| Compound | System | Functional | Remark | Equilibrium charge state for EF = E_VBM of 4H-SiC [e] | Thermodynamically stable charge state with the Fermi level at the 4H-SiC CBM [e] |
|---|---|---|---|---|---|
| C dangling bond back-bonded to three Si atoms near the interface of SiO2 on the polar faces of 4H-SiC (model 2) | 1.0 Å into the 4H-SiC from interface 2, the C face, (000-1), of 4H-SiC against SiO2 | HSE06 | one site in one model; shallow levels aren't counted | 0.00 | -1 |
| an O vacancy near the interface of Al2O3 on 4H-SiC(0001) | 1.8 Å into the amorphous Al2O3 from interface 2, the C face, (000-1), of 4H-SiC against Al2O3, at a site bonded to 3 Al | TASK | one site in one model; shallow levels aren't counted; includes a wider rearrangement of the stack; a lower structure may be missing | 2 | -2 |